Computed values

WC gives trigonal Sn4Pb in P-3m1 (remark: without LO-TO splitting) an ω_max(Γ) of 104 cm-1.
DFT (PBEsol) predicts that cubic NbMnIrAl in F-43m (remark: without LO-TO splitting) has an ω_max(Γ) of 317 cm-1.
PET-OMat-S (machine-learned potential) gives LaFe2Si in P63/mmc (remark: without LO-TO splitting) an ω_max(Γ) of 402 cm-1.
HSEsol predicts that SrAg2Pb2 in P4/nmm (remark: without LO-TO splitting) has an ω_max(Γ) of 152 cm-1.
PET-OMat-S (machine-learned potential) predicts that rhombohedral NiFe2TiO6 in R3 (remark: without LO-TO splitting) has an ω_max(Γ) of 663 cm-1.
PET-OMAD-S (machine-learned potential) gives monoclinic La4Al3In in C2/m (remark: without LO-TO splitting) an ω_max(Γ) of 292 cm-1.
SevenNet-l3i5 (machine-learned potential) gives CaTiPb2O6 in F-43m (remark: without LO-TO splitting) an ω_max(Γ) of 793 cm-1.
rVV10 gives OsO2F4 in P61 (+1% biaxial strain in the (0001) plane) (remark: without LO-TO splitting) an ω_max(Γ) of 958 cm-1.